| formula | space group | theory | compression modulus [GPa] |
|---|---|---|---|
| MgCo6Ge3Si3 | P-6m2 | PET-OMat-S (machine-learned potential) | 165 |